When the elementary step SiH₂OC(CH₃)(CHC(CH₃)(O))* → SiHOC(CH₃)(CHC(CH₃)(O))* + H* over the Mo(321) slab is calculated with r²SCAN+rVV10//rev-vdW-DF2 (remark: the same calculation in rev-vdW-DF2 missed its lab check), the reaction barrier measured from the adsorbed reactant is 0.16 eV.